First-principles data

Ni2ZrSnO6 (R3), spins ferromagnetic by optB88-vdW -> mean electron effective mass 2.83 m_e
Mg2Be4Se3Te3 (P3m1), on the lattice of Cd2Be4Se3Te3 by rSCAN (remark: doubtful) -> mean electron effective mass 0.25 m_e
Cs<sub>4</sub>AuI<sub>2</sub>Cl (#2) by r²SCAN (remark: doubtful) -> mean electron effective mass 0.71 m_e
C4H10Se (P1) by r²SCAN (remark: doubtful: the k-points may have missed a band edge, or a crossing of bands) -> mean electron effective mass 1.19 m_e
Bi<sub>2</sub>S<sub>2</sub>Se (#166) by r2SCAN+D3(BJ) -> mean electron effective mass 0.20 m_e
ZnSiCl<sub>6</sub> (#148) by GGA-PBEsol -> mean electron effective mass 0.51 m_e
C<sub>4</sub>H<sub>16</sub>Cl<sub>6</sub>N<sub>2</sub>Pt (#71), -2.4% uniaxial strain along [100] by rVV10 (remark: doubtful) -> mean electron effective mass 1.41 m_e
y-yttrium disilicate by mBJ (remark: doubtful) -> mean electron effective mass 4.26 m_e
Y6ScGaN8 (P2/m), -1.5% biaxial strain in the (001) plane by r²SCAN -> mean electron effective mass 0.24 m_e
Sc<sub>2</sub>Hg<sub>3</sub>Sb<sub>4</sub> (#215), +3.6% uniaxial strain along [110] by vdW-DF2 -> mean electron effective mass 0.18 m_e
ScHI2 (R3m), +3% shear strain between [1-100] and [0001] by optB88-vdW (remark: doubtful) -> mean electron effective mass 1.11 m_e
PbFI, isolated sheet by GLLB-SC -> mean electron effective mass 0.34 m_e
carbon ditelluride (#136) by GLLB-SC -> mean electron effective mass 0.62 m_e
carbon tetrafluoride (#36) by rev-vdW-DF2 -> mean electron effective mass 0.68 m_e
AgBi3O6 (P2/m) by r²SCAN (remark: doubtful) -> mean electron effective mass 2.38 m_e
Pb4SSe2Te (P4mm) by GGA-PBEsol (remark: doubtful: the gap is so narrow that the bands may be inverted) -> mean electron effective mass 0.22 m_e